Simulation summary

Task: estimate the PBE0-D3(BJ) result for gaseous Ga(Me-amd)3 (Me-amd: N,N'-dimethylacetamidinato).
Answer: shortest Ga-N distance, centre to ligand 2.058 angstrom, largest Ga-N separation between central Ga and a ligand N 2.061 angstrom, intrinsic atomic orbital charge on the central Ga 0.94 e and net Bader charge on the Ga center 1.86 e